At the RPBE ΔSCF on r2SCAN+rVV10 geometries level, a surface Mo atom (bonded to O and 10 Mo, and to S of the adsorbate; 1.1 Å below the adsorbate-free surface's top heavy atom) beside intact adsorbed thiophene on Mo(110), with half a layer of O in threefold hollows (2×1) (coverage 0.89 per nm²) (remark: its lab check passed, but had no case like this) shows a core-level Mo 3d5/2 binding energy (from the Fermi level, calibrated to one measured line) of 228.03 eV and a core-level Mo 3d5/2 binding-energy shift (relative to the substrate's own line) of 0.13 eV. At the B2GP-PLYP-D3(BJ)//ωB97X-D3(BJ) level, the gas-phase ion-pair formation e⁻ + ZnH(OMe) → ZnH⁻ + OCH3⁺ (rearranged) + e⁻ (remark: not checked against measurements) shows a thermochemical threshold energy at 0 K of 10.18 eV. At the transition-state theory with Eckart tunneling on ωB97M-V//ωB97X-D3(BJ) level, the gas-phase formation of In(HCOO)(CH$_{3}$)$_{2}$ and CH$_{4}$ from In(CH$_{3}$)$_{3}$ and HCOOH by protonolysis (remark: this method missed its lab check on rates; overstated, as the saddle lies below the reactants) shows a log10 of the reaction probability per collision (100 °C, high-pressure limit) of -2.3, a log10 of the reaction probability per collision (200 °C, high-pressure limit) of -3.0, a log10 of the reaction probability per collision (300 °C, high-pressure limit) of -3.4 and a log10 of the reaction probability per collision (400 °C, high-pressure limit) of -3.7. According to scalar-relativistic ωB97M-V, a single gas-phase pair of neutral Mg and Rh atoms (pair energy minus the sum of the isolated-atom energies, lowest state found) (remark: not checked against measurements) has an interaction energy (1.8 Å apart) of 1.122 eV, an interaction energy (2 Å apart) of -0.665 eV and an interaction energy (2.2 Å apart) of -1.303 eV.